formula & symmetry & method & energy of formation [eV/atom] \\
\hline
trigonal magnesium indium molybdenum fluoride MgInMoF6 & P-31c, trigonal & r²SCAN+U & -2.9 \\